BiIn in No. 129 was studied in PBEsol, where its density of states within about 0.4 eV of the Fermi level equals 0.320 states/eV per atom. Within r2SCAN, a substitutional Pt impurity (PtAg) (site 2 of 2) in 4H-Ag (doped with 6.25% platinum) (remark: doubtful) is found to have a density of states within about 0.4 eV of the Fermi level of 0.281 states/eV per atom. Within PBE+D3(BJ), neutral interstitial Se (Se_{i}) in ZrSe3 in No. 11 (32-atom simulation cell) is found to have a density of states within about 0.4 eV of the Fermi level of 0.168 states/eV per atom. Zr3Hf3CN5 in No. 8 was studied in MS2, where its density of states within about 0.4 eV of the Fermi level equals 0.253 states/eV per atom. Within optB88-vdW, ordered In0.25Ga0.75Te in No. 156 is found to have a density of states within about 0.4 eV of the Fermi level of 0.040 states/eV per atom. Within LDA, a neutral V vacancy in VGe3 in Pm-3n (32-atom cell) is found to have a density of states within about 0.4 eV of the Fermi level of 0.680 states/eV per atom, a spin polarisation near the Fermi level of -4.88 %, a net spin moment of the cell of 11.49 μB and a largest spin moment on one atom of 1.891 μB. Ga substituting for Al (GaAl) (site 2 of 2) in D022 Al3Nb in No. 139 (sublattice concentration 1/27) was studied in PBEsol, where its density of states within about 0.4 eV of the Fermi level equals 0.158 states/eV per atom. Within PBE+rVV10L, a neutral O-site vacancy (VO) in Cu3InO2 in No. 166 (24-atom simulation cell) (remark: doubtful: the average over energy may be far from the value at the Fermi level itself, and can even change the other way) is found to have a density of states within about 0.4 eV of the Fermi level of 0.119 states/eV per atom. NbZrHfTiO8 in No. 47 was studied in revPBE (remark: doubtful), where its density of states within about 0.4 eV of the Fermi level equals 0.284 states/eV per atom and its spin polarisation near the Fermi level equals 38.72 %. Within LDA, neutral In on the Ag site (InAg) in InAg4Y in No. 216 (24-atom simulation cell) (remark: doubtful) is found to have a density of states within about 0.4 eV of the Fermi level of 0.293 states/eV per atom. Within PBE, BaSrBi6 in P4/mmm is found to have a density of states within about 0.4 eV of the Fermi level of 0.533 states/eV per atom. Within r2SCAN, neutral interstitial Pd (Pd_{i}) in kotulskite (PdTe) (32-atom simulation cell) is found to have a density of states within about 0.4 eV of the Fermi level of 0.483 states/eV per atom. Within LDA, Fe3Ag in Pm-3m is found to have a density of states within about 0.4 eV of the Fermi level of 1.016 states/eV per atom, a spin polarisation near the Fermi level of -49.38 % and a largest spin moment on one atom of 2.501 μB. GaTi2 in No. 194 was studied in PBE, where its density of states within about 0.4 eV of the Fermi level equals 1.092 states/eV per atom. Within r2SCAN+SOC, Ti substituting for Sc in ScOs2 in P63/mmc (1 in 12) is found to have a density of states within about 0.4 eV of the Fermi level of 0.841 states/eV per atom. P substituting for S (5-fold site) in CuS in Cmcm (16.7% P) was studied in MS2, where its density of states within about 0.4 eV of the Fermi level equals 0.411 states/eV per atom. TaWS4 in No. 187 was studied in vdW-DF-cx, where its density of states within about 0.4 eV of the Fermi level equals 0.334 states/eV per atom. ordered ZrIn1.5Al1.5 in No. 115 was studied in PBE, where its density of states within about 0.4 eV of the Fermi level equals 0.487 states/eV per atom. Within r2SCAN, SnAuY in No. 186 is found to have a density of states within about 0.4 eV of the Fermi level of 0.211 states/eV per atom. ordered Ba0.5Sr0.5Al0.5Ga3.5 in No. 8 was studied in PBE+D3(BJ), where its density of states within about 0.4 eV of the Fermi level equals 0.281 states/eV per atom. Within PBE, PtTiZr2Si4 in No. 6 (remark: doubtful: the average over energy may be far from the value at the Fermi level itself, and can even change the other way) is found to have a density of states within about 0.4 eV of the Fermi level of 0.530 states/eV per atom. Within PBE, a neutral Al vacancy (site 4 of 4) in Al4N3P in P3m1 (32-atom cell) is found to have a density of states within about 0.4 eV of the Fermi level of 0.129 states/eV per atom. Fe substituting for Si (FeSi) (site 4 of 7) in ordered Sn0.5Si3.5GeC3 in No. 6 (sublattice concentration 1/14) was studied in r2SCAN, where its density of states within about 0.4 eV of the Fermi level equals 0.104 states/eV per atom, its spin polarisation near the Fermi level equals -15.39 %, its net spin moment of the cell equals 2.966 μB and its largest spin moment on one atom equals 2.404 μB. Zr2CuSb3 in No. 115 was studied in SCAN, where its density of states within about 0.4 eV of the Fermi level equals 0.563 states/eV per atom. A neutral Ni-site vacancy (VNi) in ZnNi4Zr in No. 216 (24-atom simulation cell) was studied in PBEsol, where its density of states within about 0.4 eV of the Fermi level equals 0.701 states/eV per atom. Within GFN1-xTB (tight binding), a sheet of TiSSe (remark: doubtful: the average over energy may be far from the value at the Fermi level itself, and can even change the other way) is found to have a density of states within about 0.4 eV of the Fermi level of 0.683 states/eV per atom. NiScSi in No. 62 was studied in PBE, where its density of states within about 0.4 eV of the Fermi level equals 0.526 states/eV per atom. Within PBE, Ta3CrV2C6 in No. 174 is found to have a density of states within about 0.4 eV of the Fermi level of 0.530 states/eV per atom and an energy of mixing from VTaC2 and CrTaC2 in the P-6 structure of -21.32 meV/atom. TaMoS4 in No. 187 was studied in optB88-vdW, where its density of states within about 0.4 eV of the Fermi level equals 0.336 states/eV per atom. Within AM05, a neutral H interstitial in TiTaMo2Si8 in C222 (24-atom cell) is found to have a density of states within about 0.4 eV of the Fermi level of 0.368 states/eV per atom. Within PBEsol, C substituting for N in Zr3N2 in R-3c (1 in 12) is found to have a density of states within about 0.4 eV of the Fermi level of 0.480 states/eV per atom. Hf3ZrAl12 in Amm2 was studied in r2SCAN, where its density of states within about 0.4 eV of the Fermi level equals 0.274 states/eV per atom and its energy of mixing from ZrAl3 and HfAl3 in the Fmmm structure equals 0.167 meV/atom.